{"formula": "BaMg3N4Ti", "sg": "Cm, #8", "case": "Mg-site Al, Wyckoff position 2a (0.65, 0, 0.83)", "xc": "r2SCAN with HSE06 band edges", "remark": "further charges may be stable", "unpaired electrons (charge +1)": 0.00, "unpaired electrons (charge 0)": 1}
{"formula": "BaGeS4Si", "sg": "P2_1/m, #11", "case": "Ge-site Fe", "xc": "r2SCAN+rVV10 with HSE06 band edges", "unpaired electrons (charge +1)": 5, "unpaired electrons (charge 0)": 4, "unpaired electrons (charge -1)": 3, "unpaired electrons (charge -2)": 0.00, "unpaired electrons (charge -3)": 1}
{"formula": "ilmenite-type CuO3V", "sg": "R-3, #148", "case": "Cu antisite on the vanadium site", "xc": "r2SCAN with HSE06 band edges", "remark": "further charges may be stable", "unpaired electrons (charge -1)": 1, "unpaired electrons (charge -2)": 2, "unpaired electrons (charge -3)": 1, "unpaired electrons (charge -4)": 0.00}
{"formula": "Ag2BaMgO8V2", "sg": "P-3, #147", "case": "Mg-site Al", "xc": "r2SCAN with HSE06 band edges", "remark": "further charges may be stable", "unpaired electrons (charge +1)": 0.00, "unpaired electrons (charge 0)": 1}
{"formula": "2H-copper indium oxide", "case": "O-site N", "xc": "r2SCAN with HSE06 band edges", "remark": "further charges may be stable", "unpaired electrons (charge 0)": 1, "unpaired electrons (charge -1)": 0.00}
{"formula": "potassium beryllium phosphate", "sg": "Pna2_1, #33", "case": "K-site Ba", "xc": "r2SCAN with HSE06 band edges", "remark": "further charges may be stable", "unpaired electrons (charge +1)": 0.00, "unpaired electrons (charge 0)": 1}
{"formula": "C15H18N2O2S", "sg": "P-1", "case": "H vacancy, site 2i at 0.38 0.48 0.26", "xc": "r2SCAN+rVV10 with HSE06 band edges", "unpaired electrons (charge +1)": 0.00, "unpaired electrons (charge 0)": 1, "unpaired electrons (charge -1)": 0.00}
{"formula": "AsNbO5", "sg": "P4/n, #85", "case": "O-site F, Wyckoff position 2c at (0.25, 0.25, 0.73)", "xc": "r2SCAN with HSE06 band edges", "remark": "further charges may be stable", "unpaired electrons (charge +1)": 0.00, "unpaired electrons (charge 0)": 1}
{"formula": "Se4TeZn5", "sg": "I-4m2, #119", "case": "Zn-site vanadium, atomic position 4e: 0, 0, 0.19", "xc": "r2SCAN with HSE06 band edges", "unpaired electrons (charge +1)": 2, "unpaired electrons (charge 0)": 3}
{"formula": "N3WY", "sg": "P2_1/m, #11", "case": "N vacancy defect, atomic position 2e: 0.56, 0.25, 0.66", "xc": "r2SCAN with HSE06 band edges", "remark": "further charges may be stable", "unpaired electrons (charge +3)": 0.00, "unpaired electrons (charge +2)": 1, "unpaired electrons (charge +1)": 0.00}
{"formula": "Mg6O8Ti", "sg": "Fm-3m, #225", "case": "Mg antisite on the Ti site", "xc": "r2SCAN with HSE06 band edges", "remark": "further charges may be stable", "unpaired electrons (charge -1)": 1, "unpaired electrons (charge -2)": 0.00}
{"formula": "tin disulfide", "sg": "Fd-3m, #227", "case": "Sn-site Ga", "xc": "r2SCAN with HSE06 band edges", "unpaired electrons (charge +1)": 0.00, "unpaired electrons (charge 0)": 1, "unpaired electrons (charge -1)": 0.00}
{"formula": "Al2Ga3P3S3", "sg": "Pmm2, #25", "case": "Ga vacancy defect, Wyckoff position 1a (0, 0, 0)", "xc": "r2SCAN with HSE06 band edges", "unpaired electrons (charge +1)": 0.00, "unpaired electrons (charge -1)": 0.00, "unpaired electrons (charge -2)": 1, "unpaired electrons (charge -3)": 0.00}
{"formula": "Mg6S5Se", "sg": "C2/m, #12", "case": "Mg self-interstitial", "xc": "r2SCAN with HSE06 band edges", "remark": "further charges may be stable", "unpaired electrons (charge +2)": 0.00, "unpaired electrons (charge +1)": 1}
{"formula": "Ruddlesden–Popper NaNdO4Ti", "sg": "P4/nmm, #129", "case": "O vacancy defect, Wyckoff position 2c at (0.25, 0.25, 0.91)", "xc": "r2SCAN with HSE06 band edges", "remark": "The perfect crystal gains by a distortion that a defect or a carrier set off in another calculation, so it is probably unstable at 0 K, and these numbers are for the undistorted form", "unpaired electrons (charge +2)": 0.00, "unpaired electrons (charge +1)": 1, "unpaired electrons (charge 0)": 0.00}
{"formula": "IrSb2", "sg": "P2_1/c, #14", "case": "Ir vacancy defect", "xc": "r2SCAN with HSE06 band edges", "unpaired electrons (charge +1)": 0.00, "unpaired electrons (charge 0)": 1, "unpaired electrons (charge -1)": 2}